## the reaction Mo(acac)2* → Mo(acac)* + acac* on Mo(111), acac: acetylacetonate
harmonic transition-state theory on rev-vdW-DF2 results
remark: this method missed its lab check on barriers; an earlier saddle may be higher
log10 of the forward rate constant in s⁻¹ (200 °C): 10.5
log10 of the forward rate constant in s⁻¹ (300 °C): 10.9
log10 of the forward rate constant in s⁻¹ (400 °C): 11.2
log10 of the backward rate constant in s⁻¹ (300 °C, per site at unit coverages): 9.1

## reaction Ni(CH2CHCH2)(Cp)* → Ni(Cp)* + CH2CHCH2* on Ni/Si-terminated NiSi(111) precovered with 7.8 Ni per nm², lateral cell area: 1.16 nm²
harmonic transition-state theory on RPBE//rev-vdW-DF2 results
remark: an adsorbed state may be short-lived; the barrier may be far too high, as the top wasn't joined to the reactant; a lower path, on which other bonds change too, may exist; no saddle, as the path falls straight to the products; may be too fast, as any rise to the separated fragments isn't counted
log10 of the forward rate constant in s⁻¹ (200 °C): 12.4
log10 of the forward rate constant in s⁻¹ (300 °C): 12.5
log10 of the forward rate constant in s⁻¹ (400 °C): 12.6

## HCHO(ads) → CH<sub>2</sub>(ads) + O(ads) on Rh(111) at a PF<sub>3</sub> precoverage of 3.0 nm⁻², lateral cell area: 1.01 nm²
harmonic transition-state theory on RPBE//rev-vdW-DF2 results
log10 of the forward rate constant in s⁻¹ (200 °C): 1.8
log10 of the forward rate constant in s⁻¹ (300 °C): 3.8
log10 of the forward rate constant in s⁻¹ (400 °C): 5.2
log10 of the backward rate constant in s⁻¹ (300 °C, per site at unit coverages): 1.7

## Al(CH<sub>3</sub>)Cl* dissociating to Al(CH<sub>3</sub>)* + Cl* on Al/Cu-terminated η2-CuAl(001) (b < c < a)
harmonic transition-state theory on rev-vdW-DF2 results
remark: this method missed its lab check on barriers
log10 of the forward rate constant in s⁻¹ (200 °C): 7.2
log10 of the forward rate constant in s⁻¹ (300 °C): 8.1
log10 of the forward rate constant in s⁻¹ (400 °C): 8.8
log10 of the backward rate constant in s⁻¹ (300 °C, per site at unit coverages): 8.3

## bond scission of adsorbed CCF<sub>3</sub> that gives CCF<sub>2</sub>* and F* on iridium (100)
harmonic transition-state theory on rev-vdW-DF2 results
remark: this method missed its lab check on barriers
log10 of the forward rate constant in s⁻¹ (200 °C): 2.1
log10 of the forward rate constant in s⁻¹ (300 °C): 4.1
log10 of the forward rate constant in s⁻¹ (400 °C): 5.4
log10 of the backward rate constant in s⁻¹ (300 °C, per site at unit coverages): 6.2

## bond scission of adsorbed CH<sub>2</sub>NH<sub>2</sub> that gives CHNH<sub>2</sub>* and H* on platinum (111)
harmonic transition-state theory on r2SCAN+rVV10//rev-vdW-DF2 results
remark: the same calculation in rev-vdW-DF2 missed its lab check on barriers
log10 of the forward rate constant in s⁻¹ (200 °C): 6.3
log10 of the forward rate constant in s⁻¹ (300 °C): 7.4
log10 of the forward rate constant in s⁻¹ (400 °C): 8.2
log10 of the backward rate constant in s⁻¹ (300 °C, per site at unit coverages): 5.3

## the reaction HI* → H* + I* on Si-terminated tetragonal MoSi2(112) precovered with 6.5 I per nm², 1.24 nm² cell
harmonic transition-state theory on RPBE//rev-vdW-DF2 results
remark: the surface itself rearranges; the layer has a lower arrangement that the search missed
log10 of the forward rate constant in s⁻¹ (200 °C): 2.3
log10 of the forward rate constant in s⁻¹ (300 °C): 4.0
log10 of the forward rate constant in s⁻¹ (400 °C): 5.2

## Si<sub>2</sub>Cl<sub>6</sub>* → SiCl<sub>2</sub>SiCl<sub>3</sub>* + Cl* step on Si-terminated CoSi<sub>2</sub>(111) at an acetylacetonate (acac) precoverage of 3.4 nm⁻², 1.49 nm² cell, acac: acetylacetonate
harmonic transition-state theory on r2SCAN+rVV10//rev-vdW-DF2 results
remark: the same calculation in rev-vdW-DF2 missed its lab check on clean surfaces' barriers; the surface itself rearranges; the layer rearranges into a lower form than its reference; the layer has a lower arrangement that the search missed; counts from the reactant's rearranged layer; the top may be too high, as its layer is in a higher form than the reactant's; the barrier may be too low, as DFT didn't follow the whole path; may be too fast, as any rise to the separated fragments isn't counted
log10 of the forward rate constant in s⁻¹ (200 °C): -8.1
log10 of the forward rate constant in s⁻¹ (300 °C): -4.5
log10 of the forward rate constant in s⁻¹ (400 °C): -1.9